Calculated properties

According to TM, orthorhombic MgIrZn2 [Fmmm, No. 69] has a near-Fermi-level density of states (DOS, window half-width ≈ 0.4 eV) of 0.344 states/eV per atom.
At the DFT-PBEsol level, Zn(Fe) in tetragonal WFeCo2 [P4/mmm, No. 123] (sublattice concentration 1/8) shows a near-Fermi-level density of states (DOS, window half-width ≈ 0.4 eV) of 0.901 states/eV per atom.
At the DFT-r2SCAN level, Bi substituting for Ti (site 3 of 3) in Hf2ZrTi3N6 [Cm] (16.7% Bi) shows a near-Fermi-level density of states (DOS, window half-width ≈ 0.4 eV) of 0.371 states/eV per atom.
According to SOGGA, Ag(Zn) in tetragonal Ir3Zn [I4/mmm, No. 139] (sublattice concentration 1/8) has a near-Fermi-level density of states (DOS, window half-width ≈ 0.4 eV) of 0.688 states/eV per atom.
According to DFT-PBEsol, monoclinic Ba2LaZrO6 [C2/m, No. 12] has a near-Fermi-level density of states (DOS, window half-width ≈ 0.4 eV) of 0.846 states/eV per atom.
According to DFT-r2SCAN, P(N) in cubic Ti4C3N [Pm-3m, No. 221] (sublattice concentration 1/4) has a near-Fermi-level density of states (DOS, window half-width ≈ 0.4 eV) of 0.245 states/eV per atom.
At the DFT-HSE06 level, Si substituting for Sn in Rh2In2Sn [P4/mbm] (1 in 6) shows a near-Fermi-level density of states (DOS, window half-width ≈ 0.4 eV) of 0.337 states/eV per atom.
According to DFT-HSE06, Ta(Ir)^0 in tetragonal MgTaIr2 [P4/mmm, No. 123] (32-site supercell) has a near-Fermi-level density of states (DOS, window half-width ≈ 0.4 eV) of 0.417 states/eV per atom.
According to vdW-DF-cx, Pb(Ga) in trigonal GaAl5 [P-3m1, No. 164] (sublattice concentration 1/4) has a near-Fermi-level density of states (DOS, window half-width ≈ 0.4 eV) of 0.418 states/eV per atom.
At the MS-PBEl level, V(Se)^0 (next to 3 Mo) in hexagonal NbMo3S4Se4 [P-6m2, No. 187] (36-site supercell) shows a near-Fermi-level density of states (DOS, window half-width ≈ 0.4 eV) of 0.275 states/eV per atom.
According to DFT-HSE06, a two-dimensional (2D) nanosheet of RuS has a near-Fermi-level density of states (DOS, window half-width ≈ 0.4 eV) of 0.202 states/eV per atom.
At the rev-vdW-DF2 level, V(C)^0 (next to 6 Nb) in trigonal HfNbInC [P-3m1, No. 164] (32-site supercell) shows a near-Fermi-level density of states (DOS, window half-width ≈ 0.4 eV) of 0.514 states/eV per atom.
According to DFT-HSE06, Ga substituting for Zn in AuCu2Zn [Pmm2] (1 in 8) has a near-Fermi-level density of states (DOS, window half-width ≈ 0.4 eV) of 0.235 states/eV per atom.
At the TM level, orthorhombic NbAgIn [Cmcm, No. 63] shows a near-Fermi-level density of states (DOS, window half-width ≈ 0.4 eV) of 0.923 states/eV per atom.
According to DFT-HSE06, C(i)^0 in hexagonal Hf4GeC2S [P-6m2, No. 187] (32-site supercell) has a near-Fermi-level density of states (DOS, window half-width ≈ 0.4 eV) of 0.211 states/eV per atom.
According to DFT (LDA), S(Te) (4-fold site) in tetragonal V4AgTe8 [I-4m2, No. 119] (sublattice concentration 1/16) has a near-Fermi-level density of states (DOS, window half-width ≈ 0.4 eV) of 0.605 states/eV per atom, a spin polarization near the Fermi level of 30.58 %, a cell spin magnetic moment of 12.22 μ_B and a largest single-site spin moment (m_max) of 1.942 μ_B.
According to HISS, Chevrel-phase SrMo6S8 has a near-Fermi-level density of states (DOS, window half-width ≈ 0.4 eV) of 0.345 states/eV per atom.
According to r2SCAN+SOC, Nb(Hf) in rhombohedral HfTi5AlC3 [R3m, No. 160] (sublattice concentration 1/4) has a near-Fermi-level density of states (DOS, window half-width ≈ 0.4 eV) of 0.480 states/eV per atom.
At the DFT-HSE06 level, Bi(Sb) in tetragonal SrCu2AsSb [P4/nmm, No. 129] (sublattice concentration 1/8) shows a near-Fermi-level density of states (DOS, window half-width ≈ 0.4 eV) of 0.290 states/eV per atom.
At the DFT-r2SCAN level, tetragonal Nb3B2 [P4/mbm, No. 127] shows a near-Fermi-level density of states (DOS, window half-width ≈ 0.4 eV) of 0.292 states/eV per atom.
According to r2SCAN+rVV10, Pt(Rh) in cubic TaRhCu4 [F-43m, No. 216] (sublattice concentration 1/4) has a near-Fermi-level density of states (DOS, window half-width ≈ 0.4 eV) of 0.397 states/eV per atom.
According to DFT-r2SCAN, Fe(Pt)^0 in rhombohedral Fe2Co2Pt [R3m, No. 160] (35-site supercell) has a near-Fermi-level density of states (DOS, window half-width ≈ 0.4 eV) of 0.703 states/eV per atom, a spin polarization near the Fermi level of -61.36 %, a cell spin magnetic moment of 71.97 μ_B and a largest single-site spin moment (m_max) of 3.186 μ_B.
At the DFT (LDA) level, monoclinic Ag6Zn6Sn [C2/m, No. 12] shows a near-Fermi-level density of states (DOS, window half-width ≈ 0.4 eV) of 0.274 states/eV per atom.
At the AM05 level, Ti3WMo2B4 [Amm2] shows a near-Fermi-level density of states (DOS, window half-width ≈ 0.4 eV) of 0.380 states/eV per atom.